Calculations on C9H5N (P-1) (+0.75% biaxial strain in the (001) plane) with HLE16 yield a calculated E_g of 3.11 eV. Calculations on CuAu-ordered CuInS2 (ε_biax = -0.8% in the (001) plane) with DFT-PBEsol yield an energy relative to the unstrained structure of 0.715 meV/atom and a direction-averaged in-plane stress σ_ip (positive for tension) of -0.627 GPa. Calculations on Mo1 Nb1 Se8 Ti2 (#8) with DFT-HSE06 (remark: doubtful: it includes the strain energy of another functional's geometry) yield a heat of formation of -0.94 eV atom⁻¹. With DFT-PBEsol, we obtain for YMn2GeSi (I4mm) a heat of formation of -0.61 eV atom⁻¹.